cubic PbCsCl₃ / HSE06, corrected for spin-orbit coupling / calculated band gap: 1.56 eV